Neutral antisite vanadium on the tantalum sublattice (14-fold site) in monoclinic Ta3V in P2/m, No. 10 (-0.8% equibiaxial strain in (001) ∥ cubic {211}, supercell size: 32 atoms) was studied in BLYP, where its DOS near E_F (about ±0.4 eV) equals 1.415 states/eV per atom.